Calculated properties

Q: What does r2SCAN give for Mn2W (space group C2/m) (remark: doubtful)?
A: The ΔEf is 0.23 eV atom⁻¹.

Task: estimate the r2SCAN result for Nb2Ag (space group I4/mmm).
Answer: ΔEf 0.13 eV atom⁻¹

Task: estimate the DD-PBE0 result for beta-krypton difluoride (under 0.5 GPa pressure).
Answer: calculated lowest direct bandgap 7.402 eV

Task: estimate the LDA result for VW (space group Cmme).
Answer: average DOS within approximately ±0.2 eV of the Fermi level 0.761 states/eV per atom and Fermi velocity averaged over the Fermi surface 5.102 10⁵ m/s

Task: estimate the WC result for CsSbSTe (space group R3m).
Answer: calculated lowest direct bandgap 1.383 eV

Task: estimate the rVV10 result for Ga6Se5S (space group P3m1).
Answer: volume per atom 25.1 A^3/atom

Task: estimate the r2SCAN result for ordered Hf0.5Zr0.5N (space group I4_1/amd).
Answer: bulk resistivity at room temperature 16.5 μΩ cm

Q: What does HSE06 give for Mo2TiSi3 (space group Amm2) (+0.75% [010] uniaxial strain)?
A: The volume per atom is 14.1 A^3/atom.

Task: estimate the r2SCAN result for gallium vanadate (space group Cmcm).
Answer: volume per atom 11.5 A^3/atom

Q: What does MACE-MPA-0 (machine-learned potential) give for Ag2CdGeSeSTe2 (space group Cm)?
A: The ΔEf is -0.25 eV atom⁻¹.

Task: estimate the HSE06 result for Mg2PbSiAs4 (space group I-4).
Answer: calculated E_gap 1.28 eV

Q: What does HSE12s give for SnSSe (space group Cc)?
A: The calculated lowest direct bandgap is 2.568 eV.